First-principles data

- Ta$_3$AlC$_2$ MAX phase: r2SCAN+rVV10 DFT (r2SCAN+rVV10) work of adhesion to the nickel (111) surface 5.62 J m⁻²